First-principles data

a-InGaZnO4 with 6.9 OH/nm², reaction O-Ga(NMe2)2* + H2O → O-Ga(NMe2)(OH)* + HNMe2 (co-reactant's ligand exchange; following O-H* + Ga(NMe2)3 → O-Ga(NMe2)2* + HNMe2; the grafted Ga is bonded to one O and one OH of the surface), in-plane supercell area 1.16 nm²
functional: rev-vdW-DF2//r2SCAN+rVV10
remark: r2SCAN+rVV10 missed its lab check on barriers; a higher saddle may lie on the way; a lower path may exist; one patch of a glass that a learned potential made
barrier height referenced to the adsorbed state: 0.68 eV
transition state energy with respect to the isolated reactants: 0.09 eV
activation energy of the reverse reaction starting from the adsorbed products: 0.45 eV

otherwise bare InP(001)(2×4) mixed-dimer surface, reaction CH3* + H* → CH4(g) (recombinative desorption) at the two atoms of one dimer (In-CH3 and P-H), in-plane supercell area 2.77 nm²
functional: r2SCAN+rVV10
remark: this method missed its lab check on barriers
forward reaction barrier, Ea,fwd: 1.54 eV
activation energy of the reverse reaction starting from the adsorbed products: 1.78 eV

clean Si0.75Ge0.25(001)-(2×1), coherently strained to the Si lattice constant (−1.0%), reaction BH3(g) → BH2* + H* (dissociative adsorption) at the two atoms of one dimer (bare Si and bare Si), in-plane supercell area 2.36 nm²
functional: RPBE//r2SCAN+rVV10
remark: r2SCAN+rVV10 missed its lab check on barriers; one random arrangement of the alloy
barrier height referenced to the adsorbed state: 0.09 eV
transition state energy with respect to the isolated reactants: -1.51 eV
activation energy for the back reaction: 0.04 eV

Si(100)-(2×1):H,OH in which every dimer carries one OH and one H and every OH sits on the same side of the row, etch step (*Si)2(*SiH)Si(OH) + HBr(g) → (*Si)2(*SiH)SiBr + H2O(g) (HBr replacing OH), 1.18 nm² slab cell
functional: rev-vdW-DF2//r2SCAN+rVV10
remark: r2SCAN+rVV10 missed its lab check on barriers; a higher saddle may lie on the way; the saddle covers only a later part of the step
energy barrier from the start of the reaction path: 0.43 eV
TS energy relative to separated reactants: -0.07 eV
overall activation energy with desorption included, taken as the largest climb from any state to a later one: 0.43 eV

Mo(110) (clean surface), reaction MoOCl4 → MoCl4* + O* at a full inhibitor layer of butanal (bound by butanal → C4H7O* + ½ H2; 5.9 per nm²), in-plane cell area 1.54 nm²
functional: r2SCAN+rVV10
remark: not checked against measurements; an unconfirmed saddle; its electronic state is in doubt; the adsorbed precursor is ionized, so this holds only at about one per cell
surface reaction barrier starting from the adsorbed state: 1.90 eV

amorphous Al2O3 with 7.2 OH per nm², reaction HfCp2Me2 → Hf(C5H5)2Me* + Me* (HfCp2Me2 = bis(cyclopentadienyl)dimethylhafnium), 1.11 nm² cell
functional: optB88-vdW//r2SCAN+rVV10
remark: r2SCAN+rVV10 missed its lab check on barriers; includes a surface proton's move; one patch of a glass that a learned potential made; other bonds change too; the slab has a lower form
surface reaction barrier starting from the adsorbed state: 1.28 eV

dehydrated a-SiO2 (1.4 free OH nm⁻², strained and exposed Si), reaction O-H* + SnCl4 → O-SnCl3* + HCl, in-plane cell area 1.45 nm²
functional: ωB97M-V//r2SCAN+rVV10
remark: r2SCAN+rVV10 missed its lab check on barriers; one patch of a glass that a learned potential made; the slab has a lower form
surface reaction barrier starting from the adsorbed state: 1.18 eV
TS energy relative to separated reactants: 0.27 eV

amorphous Si3N4 with NH2 and NH surface densities of 4.3 and 4.3 nm⁻², etch step (*N)2SiF2 + HCl(g) → (*N)SiClF2 + *NH (HCl breaking the Si-N back bond; once the site has reacted with 1 HF), Si site with initial bond lengths Si-F 1.59, 1.61 Å and Si-N 1.73, 1.75 Å, breaking the 1.73 Å bond, 1.16 nm² cell
functional: r2SCAN+rVV10
remark: this method missed its lab check on barriers; its edge-sharing tetrahedra may be unusually reactive; one patch of a glass that a learned potential made; one site of one small amorphous model; the surface is metastable, as it has a lower form
E_act (adsorbed reactants → TS): 1.27 eV
barrier height relative to the separated reactants: 0.88 eV
energy barrier for the reverse reaction: 0.25 eV
effective barrier (largest energy rise from an earlier to a later state along the pathway): 1.27 eV

otherwise H-covered 4H-SiC(000-1) with bilayer steps, reaction SiH2(g) + CH3* → CH2(SiH3)* (insertion in a surface bond) at a surface Si atom at a step's edge, a neighbouring Si bears H, 2.62 nm² cell
functional: rev-vdW-DF2//r2SCAN+rVV10
remark: not checked against measurements
barrier height referenced to the adsorbed state: 0.90 eV
activation energy for the back reaction: 2.78 eV

a-Ta2O5 (4.7 OH/nm²), reaction O-H* + HfI4 → O-HfI3* + HI, in-plane cell area 1.27 nm²
functional: r2SCAN+rVV10
remark: this method missed its lab check on barriers; includes a surface proton's move; one patch of a glass that a learned potential made; the slab has a lower form
surface reaction barrier starting from the adsorbed state: 0.79 eV

bare bixbyite In2O3(111), etch step HF(g) → F (on 2 In) + H (on 1 O) (HF splitting its H-F bond, starting over In and O), 1.78 nm² cell
functional: r2SCAN+rVV10
remark: not checked against measurements; no saddle was found
activation energy Ea referenced to the path's starting point: 0.00 eV

Ga-adatom-stabilized clean GaN(000-1)-(2×2) surface, reaction Al(CH3)3(g) → Al(CH3)2* + CH3* (dissociative adsorption; Al(CH3)2 goes to the N rest atom and CH3 to the Ga adatom) at an adatom and the nearest rest atom (bare Ga and bare N), in-plane supercell area 1.05 nm²
functional: RPBE//r2SCAN+rVV10
remark: r2SCAN+rVV10 missed its lab check on barriers; a barrierless path may exist
barrier height referenced to the adsorbed state: 0.03 eV
transition state energy with respect to the isolated reactants: -1.18 eV
activation energy for the back reaction: 1.33 eV